Simulation summary

ordered ZnS0.125Se0.875 (P3m1) | TASK | calculated energy band gap: 3.0 eV